Relaxed structures from a DFT study of Al on Ti's site next to interstitial H in TiO2 (P42/mnm)

They can include metastable forms, forms that only their symmetry keeps from distorting, and reference structures, such as a clean host or a free molecule. Many lattices were held, and may come from another functional. Learned potentials proposed many of the starting structures, and made any amorphous part.

A supercell with the defect (1 Al, 1 H, 96 O and 47 Ti atoms, charge -1, net moment 1 μB), relaxed in HSE06:
145
Lattice="0 9.1924 8.8595 9.1924 0 -8.8595 0 9.1924 -8.8595" pbc="T T T"
O 7.789 7.793 -14.765
Ti 9.111 9.226 -14.794
O 8.301 5.497 -13.298
O 8.301 10.076 -13.294
O 7.786 7.795 -11.814
Ti 4.544 9.171 -11.808
O 5.977 10.581 -11.782
O 7.791 12.376 -11.788
Ti 9.129 13.726 -11.808
Ti 6.933 6.963 -10.359
Ti 6.854 11.397 -10.364
O 8.305 5.515 -10.348
O 5.49 8.291 -10.331
H 1.791 9.006 -10.276
O 3.645 10.036 -10.328
O 8.296 10.082 -10.333
O 5.492 12.899 -10.331
O 8.296 14.672 -10.33
O 7.823 3.231 -8.928
O 6.009 5.992 -8.855
O 3.21 7.761 -8.857
O 7.79 7.788 -8.857
Ti 4.547 9.162 -8.868
O 5.985 10.589 -8.861
O 3.188 12.381 -8.856
Ti 9.132 13.708 -8.872
Ti 4.665 13.779 -8.859
O 6.014 15.202 -8.856
O 7.833 16.997 -8.878
Al 9.159 0.023 -8.836
Ti 4.709 4.574 -8.824
Ti 9.141 4.621 -8.841
O 7.79 12.378 -8.849
O 8.306 0.877 -7.404
Ti 6.92 2.272 -7.379
O 5.492 3.7 -7.37
O 3.715 5.469 -7.387
O 8.299 5.491 -7.377
Ti 6.872 6.929 -7.393
Ti 2.205 7.013 -7.393
O 0.888 8.318 -7.419
O 5.495 8.289 -7.38
O 3.685 10.074 -7.388
O 8.296 10.08 -7.383
Ti 2.247 11.406 -7.447
Ti 6.869 11.492 -7.363
O 5.485 12.897 -7.392
O 8.3 14.686 -7.388
Ti 6.944 16.049 -7.389
Ti 9.178 9.165 -5.989
O 3.192 3.183 -5.902
Ti 4.481 4.618 -5.944
O 1.399 6.003 -5.917
O 6.011 6 -5.895
O 3.188 7.792 -5.91
O 7.794 7.789 -5.905
Ti 4.632 9.219 -5.885
O 1.396 10.599 -5.904
O 5.987 10.597 -5.92
O 3.192 12.389 -5.901
O 7.778 12.384 -5.916
Ti 4.47 13.791 -5.899
O 6.009 15.201 -5.918
O 5.964 1.362 -5.828
O 7.826 3.222 -5.825
Ti 6.855 2.342 -4.495
Ti 6.886 6.819 -4.453
Ti 2.289 11.481 -4.453
Ti 6.837 16.072 -4.459
O 0.899 3.711 -4.437
O 5.488 3.702 -4.41
O 3.701 5.495 -4.427
O 8.303 5.501 -4.409
Ti 2.348 6.956 -4.407
O 0.898 8.3 -4.437
O 5.497 8.3 -4.435
O 3.703 10.087 -4.437
O 8.284 10.1 -4.444
Ti 6.915 11.603 -4.412
O 0.912 12.9 -4.416
O 5.493 12.901 -4.436
O 3.707 14.674 -4.423
O 5.475 17.465 -4.419
O 3.195 3.193 -2.953
Ti 4.646 4.608 -2.97
Ti 0.001 4.661 -2.971
O 1.405 6.006 -2.96
O 6.008 6.003 -2.957
O 3.193 7.785 -2.959
Ti 0.049 9.184 -3.005
Ti 4.671 9.24 -2.953
Ti 9.068 9.284 -3.022
O 1.403 10.597 -2.959
O 6.006 10.59 -2.975
O 3.206 12.374 -2.952
O 7.804 12.391 -2.977
Ti 4.657 13.776 -2.958
O 6.005 15.185 -2.952
O 7.825 7.801 -2.928
O 1.396 15.194 -2.937
O 3.189 16.962 -2.937
Ti 2.28 2.441 -1.49
O 0.909 3.732 -1.487
O 3.706 5.493 -1.474
Ti 2.341 6.85 -1.458
Ti 6.955 6.96 -1.455
O 0.896 8.304 -1.48
O 5.494 8.286 -1.489
O 3.691 10.075 -1.49
Ti 2.359 11.512 -1.498
O 0.9 12.889 -1.471
O 5.504 12.89 -1.484
O 3.717 14.645 -1.475
Ti 2.327 15.862 -1.462
O 8.31 10.063 -1.447
Ti 6.946 11.432 -1.405
O 1.023 17.596 -1.404
Ti 0.041 9.223 -0.064
O 5.963 10.563 -0.071
O 1.37 1.408 0.002
O 1.407 6.008 0.001
O 3.191 7.782 0.001
Ti 4.598 9.189 0.005
O 1.404 10.589 0.005
O 3.2 12.365 0.001
O 1.402 15.184 0.005
O 0.887 3.707 1.479
O 3.698 5.494 1.474
Ti 2.298 6.881 1.488
O 0.895 8.296 1.475
O 5.493 8.304 1.475
O 3.702 10.081 1.479
Ti 2.3 11.495 1.458
O 0.901 12.886 1.478
Ti 0.034 4.575 2.945
Ti 4.622 9.182 2.933
O 1.403 6.007 2.961
O 3.181 7.786 2.963
O 1.4 10.59 2.955
Ti 0.087 13.825 2.962
O 0.885 8.313 4.447
O 3.675 10.069 4.447
Ti 2.274 11.426 4.433
Ti 2.246 6.974 4.451
O 1.385 10.607 5.912
